First-principles data

formula & symmetry & case & expt. & theory & remark & result \\
\hline
MoP & P-6m2 & - & - & DFT-PBEsol & - & stiffness matrix element C13 166.6 GPa; stiffness matrix element C33 517.8 GPa; stiffness matrix element C44 183.5 GPa; VRH Poisson's ratio 0.246; speed of sound (longitudinal, polycrystalline) 7.619 km/s; speed of sound (shear waves, polycrystal) 4.424 km/s \\
BeTe & F-43m & at 1 GPa & BeTe (zinc blende, F-43m) at ambient pressure: band gap 2.8 eV (300 K, indirect, optical reflection) & GW (G0W0 from PBE) & - & calculated E$_g$ 2.78 eV \\
ordered In$_{0.5}$Al$_{0.5}$P & P3m1, no. 156 & - & - & DFT-PBE & - & mean atomic volume 23.5 Å^3/atom \\
Sc$_2$GaAlN$_4$ & R3m, no. 160 & - & - & PET-MAD-S 1.6 (machine-learned potential) & - & stiffness matrix element C44 127.4 GPa; VRH Poisson's ratio 0.237; speed of sound (longitudinal, polycrystalline) 9.180 km/s; speed of sound (shear waves, polycrystal) 5.387 km/s; Θ$_D$ (elastic) 824.5 K \\
rocksalt LiBr & - & P = 10 GPa & LiBr (rock salt, Fm-3m) at ambient pressure: band gap 7.6 eV (mostly low-temperature values) & DFT-PBE & - & calculated smallest valence-to-conduction band gap at the same k-point 6.101 eV \\
TaHfCN & P4/mmm, no. 123 & - & - & AM05 & - & calculated E$_g$ 0.00 eV \\
NiCuAl & P3m1, no. 156 & - & - & DFT-PBEsol & - & mean atomic volume 12.1 Å^3/atom \\
alpha-CsHF2 & I4/mcm & - & formation enthalpy -923.8 kJ/mol, or -2.394 eV/atom (single crystal, 298 K) & DFT (LDA) & doubtful: it includes the strain energy of another functional's geometry & formation energy -2.48 eV atom⁻¹ \\